When t-ZrO2:Sr (P42/nmc) with 6.25% Sr on the cation sublattice and 3.12% charge-compensating V_O on the O sublattice (in-plane cell vectors of the polar phase's (111) plane scaled by -2% biaxial strain, own orientation of lowest energy, one special quasi-random Zr30Sr2O62 cell) is calculated with r²SCAN+rVV10 (remark: the tetragonal cell is distorted, and is tetragonal only on average), the mass per unit volume is 5.994 g/cc and the effective polar phonon frequency ω_eff is 189 cm^-1.
When randomly located silicon vacancy defects (V_Si) in vanadium disilicide (P6222) (c = 12.2/100 per lattice site, or 18% relative to Si sites only) is calculated with PBEsol (remark: the lattice partly rebuilt itself on relaxing; a cell changed shape, which a film might not allow), the mass per unit volume is 4.52 g/cc and the relative volume difference from the pristine crystal with the same number of sites (uncertain by 0.5 percentage points or more) is -4.8 %.
When ZrO2, tetragonal, S.G. P42/nmc, cation sites 6.25% La and 6.25% V (cell and ions relaxed to zero stress, single Zr28La2V2O64 SQS cell) is calculated with r²SCAN+rVV10, the mass per unit volume is 5.982 g/cc and the effective polar phonon frequency ω_eff is 238 cm^-1.
We ran r²SCAN+rVV10 on polar orthorhombic (Pca21) HfO2 with Sc on 6.25% of the cation sites and compensating vacancies on 1.56% of the O sites ((001) film at -1% biaxial strain, one quasi-random Hf30Sc2O63 cell) and found that its mass per unit volume is 10.244 g/cc and its effective polar phonon frequency ω_eff is 321 cm^-1.